formula	space group	system	method	remark	result
Fe₄HfMg	F4̄3m	Os_Fe defect, 1 in every 16 substituted	DFT-LDA	-	density of states within about 0.4 eV of the Fermi level 0.856 states/eV per atom; spin polarisation near the Fermi level 0.12 %; net spin moment of the cell 20.95 μB; largest spin moment on one atom 1.579 μB
La₂Mg₅Ca	C2/m	Vac_La[0] defect, 32-atom supercell	HISS	-	density of states within about 0.4 eV of the Fermi level 0.627 states/eV per atom
Ti3FeIr2	P4/mmm	(110) surface, 6.2 Å film	PET-OMat-S (machine-learned potential)	-	surface energy 2.2 J/m2
lanthanum vanadate (LaVO₄)	P4/nbm	(100)-oriented surface, d_slab = 5.7 Å	r2SCAN meta-GGA	-	surface energy 0.5 J/m2
Bi₂Ba₄S	I4/mmm	-	PET-OMat-S (machine-learned potential)	-	shear modulus (Hill average) 10.41 GPa; Young's modulus (Hill average) 27.53 GPa; elastic constant C11 63.11 GPa; elastic constant C12 3.86 GPa; elastic constant C13 10.97 GPa; elastic constant C33 55.59 GPa
ZrMgGe₂O₇	C2	Hᵢ[0] defect, 33-atom supercell	r2SCAN meta-GGA	doubtful: two programs disagree under PBEsol	largest spin moment on one atom 0.649 μB
ferrous pyrophosphate (Fe₂P₂O₇)	P2₁/c	Cuᵢ[0] defect, 44-atom cell, chemical potentials of the pure elements	HSE06 hybrid DFT	doubtful: it includes the strain energy of another functional's geometry	defect formation energy 4.0 eV
SnCu₃Cs₂F₁₂	R3̄m	Vac_Cs[0] defect, 36-atom cell, chemical potentials of the pure elements	rMS-RPBEl	not the ground state; doubtful: it includes the strain energy of another functional's geometry	defect formation energy 4.7 eV
MoTaHf₂Si₂	Pmc2₁	vanadium atom occupying a Ta lattice site, 1 in every 4 substituted	DFT (PBEsol)	-	substitution energy 0.1 eV
CuSbS	Pnma	-	DFT (PBEsol)	-	shear modulus (Hill average) 23.49 GPa; Young's modulus (Hill average) 63.01 GPa; Poisson's ratio (Hill average) 0.341; longitudinal speed of sound in a polycrystal 4.206 km/s; transverse speed of sound in a polycrystal 2.064 km/s; elastic Debye temperature 246.9 K
BiSnAg₂Au₂	I4mm	Vac_Bi[0] defect, 30-atom supercell	HSE06 hybrid DFT	-	density of states within about 0.4 eV of the Fermi level 0.306 states/eV per atom
MnCu₄Si₂S₇	P1	Vac_S[0] defect (site 4 of 4), 28-atom cell, chemical potentials of the pure elements	AM05	doubtful: it includes the strain energy of another functional's geometry	defect formation energy 2.7 eV